Calculated properties

r2SCAN run on Au3Ti2 [Cmcm] finished: computed band gap = 0.00 eV
PBEsol+DMFT run on Mo6Ni7 [R-3m] finished: computed band gap = 0.00 eV
GFN1-xTB (tight binding) run on Ti2SnPtS8 [P2/m], +1% biaxial strain in the (001) plane (remark: doubtful: it relaxed to a cell whose proportions differ from the given one's by over 8%) finished: computed band gap = 0.00 eV
PBEsol run on In2Sc3YN6 [Amm2], -1.2% isotropic strain within the (001) plane finished: computed band gap = 0.70 eV